hydroxylated (0001) surface of α-Al2O3 with a bridging OH density of 15.3 nm⁻², Mo atom (in F4Mo; bonded to 4 F, and to 3 O of the surface) of the adsorbed product of the step O-H* + O-MoF5* → (O)2MoF4* + HF (earlier: MoF6 binds at O-H and loses F as HF), coverage = 0.73/nm2 / r²SCAN+rVV10 (remark: the product may have lower forms) / shortest Mo–F bond 1.87 Å / maximum Mo–F bond length 1.94 Å / minimum Mo–O bond distance to the substrate 1.85 Å / d_max(Mo–O_surf) 2.32 Å / height above the topmost non-hydrogen atom of the adsorbate-free surface 1.2 Å
L12 Al3Sc(111) / C11b MoSi2(110) junction, listed bottom to top, common cell with 4:7 surface unit cells, peak strain 1.8%, successive crystals' close-packed directions rotated 10° / PBEsol + Landauer transport (remark: the same calculation in r2SCAN missed its lab check on sharp joins of pure metals; an idealized interface; sensitive to the cell, as the crystal has few channels) / areal resistance 8.65 fΩ m² / mode-averaged reflection probability of electrons injected from the bottom Al3Sc electrode 86.5 % / average reflection probability of electrons arriving from the overlying MoSi2 40.3 % / area-normalised Landauer conductance, G/A 0.07330 ×10¹⁵ S/m²
F2 adsorbed on Ir(111)-(2×2)-O with 0.25 ML O in fcc hollows, coverage 0.98 per nm², reacted: split into 2 × F (on Ir), 1 F-F bond opened / rev-vdW-DF2 / shortest F(adsorbate)-Ir(surface) bond length 1.95 Å
the gas-phase dissociative ionization e⁻ + FeBr2(CO) → FeBr2 + CO⁺ + 2 e⁻ / PBE0-D3(BJ)//ωB97X-D3(BJ) (remark: not checked against measurements) / thermodynamic threshold (T = 0 K) 14.58 eV
hexagonal vanadium disilicide in P6_222, randomly located silicon vacancy defects (V_Si), 3.2 defects per 100 lattice sites, i.e. 5% of the Si sublattice / LDA on PBEsol geometries / N(E_F) 0.50 states/(eV atom)
pair of neutral Fe and W atoms in vacuum, lowest state found, referenced to the free atoms / scalar-relativistic Hartree-Fock (remark: not checked against measurements) / interaction energy ΔE_int at 0.3 Å 10530.0 eV / interaction energy ΔE_int at 0.35 Å 6978.3 eV / interaction energy ΔE_int at 0.4 Å 4714.7 eV / interaction energy ΔE_int at 0.45 Å 3277.9 eV / interaction energy ΔE_int at 0.5 Å 2344.6 eV / interaction energy ΔE_int at 0.6 Å 1264.8 eV
cubic copper in Fm-3m, compressive loading in the [100] direction, uniaxial stress state / DFT-r2SCAN / lowest elastic wave modulus when strained 7% in compression 17.3 GPa
thermal ALD recipe for Mo on Mo(110) (Mo(acac)3 dose, purge, H2O dose, purge), doses: 10 Pa for 2 s then 100 Pa for 10 s, with 5 s purges, acac: acetylacetonate / a mean-field microkinetic model on RPBE//rev-vdW-DF2 (worse than guessing on published processes) (remark: this model missed its lab check; the precursor already loosens a ligand as it lands; the model has no sink for the precursor's carbon, so any that stays limits growth; saturation is unsure, as dense layers rebuild the surface; no growth of Mo, with solid Mo2C favoured; that may be false, as this functional puts deposition too far uphill) / net number of Mo atoms deposited per unit area per cycle at 100 °C 0.00 atoms/nm² / net number of Mo atoms deposited per unit area per cycle at 200 °C 0.00 atoms/nm² / net number of Mo atoms deposited per unit area per cycle at 300 °C 0.00 atoms/nm² / net number of Mo atoms deposited per unit area per cycle at 400 °C 0.028 atoms/nm²
Ta(CH3)3Cl2* dissociation to Ta(CH3)2Cl2* + CH3* on Al3Ta(110)-Al / RPBE//rev-vdW-DF2 (remark: DFT didn't follow the whole path) / apparent activation barrier, referenced to the gas-phase reactant 1.06 eV
TiN (100), bare, reaction SiMe3(OMe) → C4H11OSi* + H* (by C-H scission, on the surface's metal atoms; SiMe3(OMe) = methoxytrimethylsilane), surface cell area 1.16 nm² / r²SCAN+rVV10 (remark: not checked against measurements) / ΔE_rxn (separated reactants → adsorbed products) -0.73 eV
clean MgO(100) slab, surface Mg atom (bonded to 5 O, and to O of the adsorbate; 0.1 Å above the adsorbate-free surface's top heavy atom) beside intact adsorbed EtOH, coverage = 0.71/nm2 / r²SCAN ΔSCF on r²SCAN+rVV10 geometries (remark: its calibration, in a metal, may not carry over) / E_B(Mg 2p3/2) (adsorbate-free surface E_vac = 0, calibrated to one experimental line) 53.69 eV
F⁻ + IrO⁺ ion-pair channel of gas-phase IrOF under electron impact / ωB97M-V//ωB97X-D3(BJ) (remark: not checked against measurements) / thermodynamic threshold (T = 0 K) 11.16 eV
pair of neutral Si and As atoms in vacuum, stationary Si atom bombarded by As at the stated lab energy, classical treatment, repulsive wall only, lowest state found / scalar-relativistic r²SCAN (remark: not checked against measurements) / cross-section for nuclear stopping at an energy of 367 eV 479 eV Å² / cross-section for nuclear stopping at an energy of 1100 eV 826 eV Å² / cross-section for nuclear stopping at an energy of 3668 eV 1400 eV Å² / cross-section for nuclear stopping at an energy of 11003 eV 1950 eV Å²
InGaZnO4 in P2/m, vacancy of Zn next to a vacancy of Zn, Ga and Zn ordered in rows, charge -1, spin 1/2, about C1 symmetry, nucleus: In with 6 O at 2.08 to 2.27 Å, 2.27 Å from the atom with the most spin / PBEsol on HSE06 geometries (remark: the isotropic part lacks core polarization) / indium-115 isotropic HFC constant -49.6 MHz / axial hyperfine parameter b for indium-115 (with A∥ = a + 2b) 2.65 MHz
gas-phase dissociative ionization e⁻ + MeSO3H → SO2(OH)⁺ + CH3 + 2 e⁻, parent molecule: methanesulfonic acid / r²SCAN-D4//ωB97X-D3(BJ) (remark: not checked against measurements) / thermodynamic threshold (T = 0 K) 12.56 eV
Al(C2H7N)H3 in the solid state (where C2H7N has the SMILES string CNC), molecular crystal in the P21/c structure, primitive cell of 4 formula units / rev-vdW-DF2 / volumetric mass density 0.942 g/cc / unique-axis cell parameter 5.928 Å / lowest optical phonon frequency at Γ 38 cm⁻¹
Be_i in amorphous Si3N4, charge q = +1, E_F − E_VBM = E_g/2, mean of the per-cell minimum-energy sites / HSE06 on r²SCAN geometries (remark: not checked against measurements; a learned potential made the glass; the guest binds to a flaw of the glass in some cells; charge or spin leaves the guest in some cells) / solution energy relative to an isolated Be atom -4.13 eV
pair of neutral Ni and Pd atoms in vacuum, lowest-energy spin-unrestricted solution found / scalar-relativistic r²SCAN / N↑ − N↓ at 1.6 Å separation 2 / N↑ − N↓ at 1.8 Å separation 2 / N↑ − N↓ at 2 Å separation 2
alpha-quartz SiO2 in P3221, P on O's site, net spin 1 μB at charge +2 and 2 μB at charge +1, in a metastable form at charge +2 / HISS (remark: it has rearranged away from the named sites; the spin is unsure) / mass-weighted displacement ΔQ between charge states +2 and +1 8.48 amu^½ Å / largest atom displacement on changing charge state, +2/+1 0.65 Å
beta-Si3N4 in P63/m, Se on N's site, on the N site with 3 Si neighbours at a mean 1.74 Å, net spin 0 μB at charge -1 and 1 μB at charge -2, in a metastable form at charge -1 / DFT-r2SCAN (remark: it has rearranged away from the named sites; one charge is never the lowest (negative U); such values missed their lab check) / E_rel (q = -1, from the q = -2 geometry) 1.01 eV / Huang–Rhys factor S for relaxation in charge state -1 from the geometry of charge state -2 39 / ħω_eff, charge state q = -1, along the -1/-2 configuration coordinate 21 meV / E_rel (q = -2, from the q = -1 geometry) 1.19 eV / Huang–Rhys factor S for relaxation in charge state -2 from the geometry of charge state -1 45 / ħω_eff, charge state q = -2, along the -1/-2 configuration coordinate 23 meV
cubic SiC (3C, F-43m) with 6.25% of the carbon atoms replaced by bismuth (3.0×10²¹ cm⁻³), periodic neutral impurities, r2SCAN lattice of the undoped host, spin-orbit coupling neglected / DFT-r2SCAN (remark: not checked against measurements) / fraction of spectral weight remaining in the unfolded band at the Fermi surface (FS) 64 % / relative Bi weight in the band's Fermi-surface states 9.5 % / wavefunction weight of the undoped band on the replaced atom at k_F 1.5 %
the reaction TiF* + H* → Ti* + HF* on Al-terminated Al3Ti(110) / rev-vdW-DF2 (remark: this method puts whole depositions too far uphill) / Δ_rE for separately adsorbed species 2.24 eV
unsupported 6-cation-layer HfO2 (110) slab cleaved from the tetragonal P42/nmc phase, indices for (a, b, c) = (3.6, 3.6, 5.2) Å, substitutional NH on O sites, 1 per 26 Å² on each side / PBEsol on r²SCAN+rVV10 geometries (remark: not checked against measurements; the film left that phase as it relaxed, and what it became depends on the search) / area-normalized excess energy ΔE/2A (average of both faces, relative to the crystal and free NH3 and H2O at 0 K) 1.998 J m-2 / E − E_ref (ref.: bulk monoclinic P21/c with isolated NH3 and H2O at 0 K) 675.2 meV per cation
aqueous-phase OH⁻-induced scission of the silicon–nitrogen bond in SiH3-NHSiH3 (a cluster representing hydrogen-rich nitride or polysilazane), 3 additional explicit water molecules, 1 M etchant, associative mechanism / LC-ωPBE-D3(BJ)/SMD//B3LYP-D4 (remark: this method missed its lab check; ωB97M-V's Si-N barriers are far below those from measured etch rates) / ΔG‡ at 25 °C (maximum rise in G from the reactants or any prior minimum) 48.3 kJ/mol / log10(k_Eyring/s⁻¹) per bond at 25 °C with 1 mol/L etchant 4.3
reaction TaI5(g) + 13/8 Si2Cl6(g) + 39/8 H2(g) → TaSi2(s) + 5/4 SiI4(g) + 39/4 HCl(g) / CCSD(T) with measured sublimation enthalpies and rev-vdW-DF2's formation energy of the solid / ΔH_rxn(298 K) 5.35 eV
the reaction SiH3CH2CHCH2* → CH2CHCH2* + SiH3* on Si-terminated CoSi2(111) / RPBE//rev-vdW-DF2 (remark: the reactant is unbound in this method, so this means little) / intrinsic activation energy of the surface step, from the adsorbed reactant 1.42 eV
β-gallium(III) oxide in C2/m, point defect Fe_Ga, octahedral Ga site, charge +2, 3 unpaired electrons, no free-carrier scattering, 1e20 defects/cm³ / r²SCAN + T-matrix and Boltzmann transport (remark: this method missed its lab check on dopants that give free carriers; the defect's scattering is probably a little low; leaves out scattering by the defect's spin or reorientation; the change in the bonds probably reaches beyond the atoms calculated; the longest shear waves are probably too slow) / average phonon-defect scattering rate at 1 THz 0.51 ns⁻¹
hydrogenated amorphous silicon carbonitride (SiCN:H) with 39% H (modelled as Si36N22C28H54), reaction Si-N + NH3 → Si-NH2 + H-N of one molecule with one Si-N bond, at one 1.79 Å bond picked for a low product, with the attacked Si bonded to 4 N, and the leaving N to 3 Si at angles of 112° and 127° to the bond / r²SCAN on r²SCAN+rVV10 geometries (remark: barely checked against measurements; the glass is a bond-switching model; probably about 0.2 eV too low, to judge by coupled cluster on molecules) / reaction barrier measured from the free molecule and the empty glass 3.29 eV / activation barrier ΔE‡ referenced to the molecule's most stable precursor state at the bond 3.51 eV
SiH3 on acac-precovered Ru(0001) (1.9 acac/nm²), 1.59 nm² cell, acac: acetylacetonate / r²SCAN+rVV10//rev-vdW-DF2 (remark: the same calculation in rev-vdW-DF2 missed its lab check on clean surfaces; a bond is so stretched that an adsorbate may be little more than its pieces; the clean surface's cell may differ in width) / change in E_ads with respect to the pristine surface (positive = less strongly bound) 0.24 eV
adsorbed cyclo[C(CCH2)CHCHCHCH] on the Ru/Si-terminated CsCl-type RuSi(110) surface / detailed balance with unit sticking on optB88-vdW//rev-vdW-DF2 (remark: the same calculation in rev-vdW-DF2 missed its lab check on binding energies) / log10 of the rate constant for desorption in s⁻¹ at 200 °C -4.4 / log10 of the rate constant for desorption in s⁻¹ at 300 °C -0.1 / log10 of the rate constant for desorption in s⁻¹ at 400 °C 2.9
Ru/1H-MoSe2 monolayer with one upper-face Se monovacancy (one Ru atom, no substrate), initial adsorption site, atom arriving from below / r²SCAN+rVV10 (remark: this method missed its lab check) / z coordinate relative to the sheet's mid-plane -2.75 Å
the reaction CH3I* → CH3* + I* on Al-terminated θ-CuAl2(001) / harmonic transition-state theory on rev-vdW-DF2 (remark: this method missed its lab check on barriers) / log10 of the forward rate constant in s⁻¹ at 200 °C 6.3 / log10 of the forward rate constant in s⁻¹ at 300 °C 7.3 / log10 of the forward rate constant in s⁻¹ at 400 °C 8.0 / log10 of the reverse reaction rate per site in s⁻¹ at unit coverages and 300 °C -7.2 / log10 of the reaction probability per incident gas molecule at 300 °C -3.1